First-principles data

| Crystal | System | Theory | Remark | log10(rate on TiN(100) / rate on SiO$_{2}$) at 150 °C |
|---|---|---|---|---|
| bare TiN(100) versus amorphous SiO2 with 4.1 OH per nm² | initial uptake of bis(tert-butylimido)bis(dimethylamido)molybdenum after the inhibitor butanal (100 Pa; a layer with a one-molecule gap in each cell wherever it stays), precursor at 10 Pa | transition-state theory on r2SCAN+rVV10 (no better than guessing on published processes) | this method missed its lab check on sticking probabilities; first steps on ideal surfaces, not a film's selectivity; one patch of a glass that a learned potential made; the slab has a lower form; this approach missed its lab check on selectivity; uptake on SiO2 may be too high; uptake on TiN(100) is rough | -27.3 |